[r²SCAN+rVV10] β-Si3N4(10-10) after exchange of 1.5 N/nm² for F at a F:N ratio of 3:1, starting from the bare surface, in-plane supercell area: 1.32 nm2 (remark: a rebuilt layer, which a real surface needn't reach; from a provisional projection): mean F-Si ICOHP (added F bonded to 1 Si) = -9.03 eV, mean F-Si bond order ICOBI (added F bonded to 1 Si) = 0.68
[r²SCAN+rVV10] siloxane-bridged (0001) surface of α-quartz SiO2, initially bare, after substitution of 2 F for each of 0.7 O atoms per nm², in-plane supercell area: 1.44 nm2 (remark: from a provisional projection): mean F-Si ICOHP (added F bonded to 1 Si) = -9.16 eV, mean F-Si bond order ICOBI (added F bonded to 1 Si) = 0.68
[r²SCAN+rVV10] Si(100)-(2×1), with one H on each dimer atom, after replacing 0.8 H per nm² by F, 1.18 nm² cell (remark: from a provisional projection): mean F-Si ICOHP (added F bonded to 1 Si) = -7.95 eV, mean F-Si bond order ICOBI (added F bonded to 1 Si) = 0.65
[r²SCAN+rVV10] Si0.5Ge0.5(100)-(2×1), one H per dimer atom, with 0.8 H per nm² then replaced by F, in-plane supercell area: 1.23 nm2 (remark: from a provisional projection; one random arrangement of the alloy): mean F-Si ICOHP (added F bonded to 1 Si) = -7.96 eV, mean F-Si bond order ICOBI (added F bonded to 1 Si) = 0.65